Computed values

Ag₃Sn (021)/CuTe (001) / r²SCAN+rVV10 / work of interfacial separation: 0.575 J m-2 / minimum interfacial distance: 2.85 angstrom / contact potential difference: -0.265 eV
P42/mnm ZnF2(110) on Fm-3m BaS(100) / r²SCAN+rVV10 / work of interfacial separation: 0.501 J m-2 / minimum interfacial distance: 3.00 angstrom / interface dipole potential: 0.627 eV